First-principles data

Crystal	Symmetry	System	Theory	Remark	Result
ordered Cs<sub>0.5</sub>Rb<sub>0.5</sub>CdSb<sub>0.5</sub>As<sub>0.5</sub>	P1, triclinic	-	MACE-MPA-0 (machine-learned potential)	-	formation energy from the elements -0.40 eV per atom
Nb<sub>2</sub>Ta<sub>3</sub>HfN<sub>6</sub>	P3m1, trigonal	Hf<sub>Ta</sub><sup>×</sup> (site 3 of 3), 48-atom cell, from the pure elements	PBEsol	-	energy of formation -1.02 eV
La2Y2O	P4/mmm	neutral O vacancy, 30-atom cell, from the pure elements	r2SCAN	-	energy of formation 6.62 eV
AlGaMgO<sub>4</sub>	C2/m, monoclinic	V<sub>O</sub><sup>×</sup> (next to 1 Al, 1 Ga and 2 Mg), 42-atom cell	r2SCAN	-	mean outward relaxation of the nearest neighbours around the defect -0.061 angstrom; maximum atomic displacement in the host lattice 0.507 angstrom
MnSc<sub>2</sub>Ge<sub>2</sub>(100) surface	P4/mbm, tetragonal	13.0 Å film	HSE06	not the ground state	magnetic moment 0.86 μB per atom
ThSrBr<sub>6</sub>	-	I<sub>Br</sub> (next to 2 Th) in a sheet, 1 in 24	HSE06	-	substitutional energy 0.62 eV
La<sub>5</sub>Ge<sub>2</sub>Te	Fmmm, orthorhombic	Sn<sub>Ge</sub> (site 2 of 2), 1 in 8	HSE06	-	substitutional energy 0.22 eV
GaNi<sub>3</sub>Ca<sub>2</sub>Si<sub>4</sub>	P-4m2, tetragonal	Sr<sub>Ca</sub>, 1 in 8	HSE06	doubtful: the cells may differ in a second way, such as a distortion that only some of them made, so their differences needn't come from the stated change	substitutional energy 0.39 eV
Zr3Ge	P1	-	PBEsol	-	density of states within about 0.4 eV of the Fermi energy 0.973 states/eV per atom
GdPt2Ge2	P4/nmm	neutral Pt vacancy (4-fold site), 30-atom cell, from the pure elements	TM	doubtful: it includes the strain energy of another functional's geometry	energy of formation 1.45 eV
ScZrPSe	R3m	neutral Se interstitial, 52-atom cell, from the pure elements	r2SCAN	-	energy of formation 2.92 eV
ordered Ba<sub>0.5</sub>Sr<sub>0.5</sub>LaCuS<sub>3</sub>	Amm2, orthorhombic	-	PET-OMat-S+D3(BJ) (machine-learned potential)	-	polycrystalline shear modulus in the Voigt-Reuss-Hill approximation 20.77 GPa; aggregate Young's modulus Y (VRH) 55.03 GPa; highest phonon frequency at q = 0 for the cell used in the calculation 309.0 cm^-1; Voigt-Reuss-Hill Poisson ratio ν<sub>VRH</sub> 0.324; speed of sound (longitudinal, polycrystalline) 4.064 km/s; S-wave velocity of the polycrystalline material 2.072 km/s
In<sub>3</sub>ZnAg<sub>3</sub>(0001) surface	P6<sub>3</sub>/mmc, hexagonal	6.7 Å film	PBEsol	-	surface energy σ 0.85 J/m2
Sc<sub>2</sub>Sb(101) surface	P4/nmm, tetragonal	7.3 Å film	HISS+SOC	doubtful	calculated energy gap 0.23 eV
KAsF6	R-3m	(11-20) surface, 7.5 Å film	r2SCAN	-	valence band maximum below the vacuum level 10.08 eV
AlZn<sub>3</sub>Ca<sub>2</sub>	Cm, monoclinic	-	r2SCAN	-	formation energy from the elements -0.33 eV per atom
hexagonal pentatitanium trisilicide	-	-	LDA	-	density of states within about 0.4 eV of the Fermi energy 0.722 states/eV per atom
spinel V<sub>2</sub>FeO<sub>4</sub>	-	-	HSE06	-	density of states within about 0.4 eV of the Fermi energy 0.025 states/eV per atom; largest local spin magnetic moment μ<sub>spin</sub> 3.403 Bohr magnetons
InTi<sub>3</sub>N	R-3m, rhombohedral	Bi<sub>Ti</sub>, 1 in 21	HSE06	doubtful: it includes the strain energy of another functional's geometry	substitutional energy 3.82 eV
Y3Rh2	R-3	-	HSE06	-	density of states within about 0.4 eV of the Fermi energy 0.552 states/eV per atom
TiZr<sub>3</sub>Hf<sub>3</sub>N<sub>8</sub>	R-3m, rhombohedral	Zr<sub>Hf</sub><sup>×</sup>, 30-atom cell	LDA	-	density of states within about 0.4 eV of the Fermi energy 0.241 states/eV per atom
Al<sub>2</sub>NiPt	I-4m2, tetragonal	Al<sub>Pt</sub><sup>×</sup>, 36-atom cell	OFR2	-	density of states within about 0.4 eV of the Fermi energy 0.230 states/eV per atom
Ni<sub>7</sub>Ge<sub>2</sub>Si(100) surface	I4/mmm, tetragonal	5.4 Å film	HSE06	-	density of states within about 0.2 eV of the Fermi energy 0.280 states/eV per atom
NiMg<sub>5</sub>(110) surface	P4/mmm, tetragonal	8.8 Å film	r²SCAN+rVV10	-	density of states within about 0.2 eV of the Fermi energy 0.525 states/eV per atom